Calculations on C12H28N6NiO6 (space group P-1) with r2SCAN+rVV10 yield a volume of 8 Å³/atom.

Calculations on Au2Er7Te2 (space group C2/m) with DFT (r2SCAN) yield an electrons per atom (filled shells, Er 5d) of 2.1, a band centre from the Fermi level (filled shells, Er 5d) of -2.11 eV, an electrons per atom (filled shells, Au 5d) of 9.4, a band centre from the Fermi level (filled shells, Au 5d) of -5.41 eV, an electrons per atom (filled shells, Te 5s) of 1.6 and a band centre from the Fermi level (filled shells, Te 5s) of -12.61 eV.